- magnesium aluminum titanium oxide MgAl2TiO6 (R-3): rigid-ion Morse (force field) lowest optical phonon at the zone centre (negative if imaginary) 103.5 cm⁻¹
- Al3InP2SbAs (Amm2): rVV10 lowest optical phonon at the zone centre (negative if imaginary) 31.34 cm⁻¹
- BaRuAs (P4/nmm): DFT (PBEsol) lowest optical phonon at the zone centre (negative if imaginary) 64.76 cm⁻¹
- Ni-Cu compound NiCu3 (Pm-3m), using the NiPt3 cell parameters: DFT (PBEsol) lowest optical phonon at the zone centre (negative if imaginary) 104.4 cm⁻¹
- antimony sulfobromide (C2/m), at a pressure of 8 GPa: rVV10 lowest optical phonon at the zone centre (negative if imaginary) 54.37 cm⁻¹
- zinc lead fluoride ZnPbF6 (R-3), under uniaxial strain of +3% in the [1-100] direction, other dimensions fixed: DFT (r2SCAN) lowest optical phonon at the zone centre (negative if imaginary) 113.4 cm⁻¹
- FrLi3S2 (P-3m1), +1% biaxial strain in the (10-10) plane: DFT (PBEsol) lowest optical phonon at the zone centre (negative if imaginary) -71.43 cm⁻¹, mean electronic relative permittivity 3.053, long-wavelength refractive index (mean over directions) 1.747
- magnesium lead tin selenide MgPb2SnSe4 (C2/m), at a pressure of 3 GPa: optB88-vdW lowest optical phonon at the zone centre (negative if imaginary) 53.54 cm⁻¹
- Sb2S2Se (R-3m), biaxially strained by -1.5% in the (0001) plane: rVV10 lowest optical phonon at the zone centre (negative if imaginary) 52.68 cm⁻¹
- vanadium molybdenum nitride VMoN (P4/nmm): HISS lowest optical phonon at the zone centre (negative if imaginary) 112.1 cm⁻¹
- Ti-Pd-Ag compound Ti4PdAg (Cmmm): DFT (r2SCAN) lowest optical phonon at the zone centre (negative if imaginary) -29.98 cm⁻¹
- Ti-Ag-Al compound Ti2AgAl3 (Cmmm), biaxially strained by -1.5% in the (010) plane: DFT (r2SCAN) lowest optical phonon at the zone centre (negative if imaginary) 120.5 cm⁻¹